Simulation summary

Mg2HgZnSe4 (space group I-42m); HSE06; calculated E_g^dir 2.09 eV